Computed values

rhombohedral Al3 Ge1 Ni4 (space group R3)
functional: r2SCAN
small-sphere absorption in water over the 400–700 nm range: 13 μm²/μm³
small-sphere absorption in water over the 700–1350 nm range: 5.1 μm²/μm³

tetragonal As3 Cu4 Sn1 Sr2 (space group P4̄m2)
functional: r2SCAN
small-sphere absorption in water over the 400–700 nm range: 16 μm²/μm³
small-sphere absorption in water over the 700–1350 nm range: 8.4 μm²/μm³

tetragonal Ca2 Ga3 Sn1 Zn4 (space group P4̄m2)
functional: r2SCAN
small-sphere absorption in water over the 400–700 nm range: 12 μm²/μm³
small-sphere absorption in water over the 700–1350 nm range: 6.3 μm²/μm³

tetragonal B2 La2 Rh5 Sn1 (space group P4/mbm)
functional: r2SCAN
small-sphere absorption in water over the 400–700 nm range: 11 μm²/μm³
small-sphere absorption in water over the 700–1350 nm range: 7.8 μm²/μm³

TiPdZn (space group P4/nmm)
functional: r2SCAN
small-sphere absorption in water over the 400–700 nm range: 14 μm²/μm³
small-sphere absorption in water over the 700–1350 nm range: 4.7 μm²/μm³

hexagonal Ag3 Pd2 Y1 (space group P6/mmm)
functional: r2SCAN
small-sphere absorption in water over the 400–700 nm range: 23 μm²/μm³
small-sphere absorption in water over the 700–1350 nm range: 5.4 μm²/μm³

YPt4Ag (space group F-43m)
functional: r2SCAN
small-sphere absorption in water over the 400–700 nm range: 15 μm²/μm³
small-sphere absorption in water over the 700–1350 nm range: 4.5 μm²/μm³

orthorhombic Ag2 Cl5 Pd1 (space group Cmcm)
functional: r2SCAN+rVV10
small-sphere absorption in water over the 400–700 nm range: 22 μm²/μm³
small-sphere absorption in water over the 700–1350 nm range: 15 μm²/μm³

Sr2Ag12Ga5 (space group R-3m)
functional: r2SCAN
small-sphere absorption in water over the 400–700 nm range: 21 μm²/μm³
small-sphere absorption in water over the 700–1350 nm range: 2.7 μm²/μm³

monoclinic Ag1 Co1 Se2 (space group P2₁/m)
functional: r2SCAN
small-sphere absorption in water over the 400–700 nm range: 12 μm²/μm³
small-sphere absorption in water over the 700–1350 nm range: 2.6 μm²/μm³

La2Rh4Ga3 (space group Cmce)
functional: r2SCAN
small-sphere absorption in water over the 400–700 nm range: 14 μm²/μm³
small-sphere absorption in water over the 700–1350 nm range: 4.9 μm²/μm³

tetragonal Cu2 Ni1 Si1 (space group I4̄m2)
functional: r2SCAN
small-sphere absorption in water over the 400–700 nm range: 21 μm²/μm³
small-sphere absorption in water over the 700–1350 nm range: 6.5 μm²/μm³

cubic Ba₂FeCmO₆ (space group Fm3̄m)
functional: r2SCAN+U
small-sphere absorption in water over the 400–700 nm range: 18 μm²/μm³
small-sphere absorption in water over the 700–1350 nm range: 18 μm²/μm³

tetragonal As1 Sn3 Te2 (space group I4/mmm)
functional: r2SCAN+rVV10
small-sphere absorption in water over the 400–700 nm range: 8.5 μm²/μm³
small-sphere absorption in water over the 700–1350 nm range: 2.0 μm²/μm³

monoclinic Pd2 Sc1 (space group C2/m)
functional: r2SCAN
small-sphere absorption in water over the 400–700 nm range: 13 μm²/μm³
small-sphere absorption in water over the 700–1350 nm range: 6.1 μm²/μm³

Sc4AuAl12 (space group Im-3m)
functional: r2SCAN
small-sphere absorption in water over the 400–700 nm range: 13 μm²/μm³
small-sphere absorption in water over the 700–1350 nm range: 3.9 μm²/μm³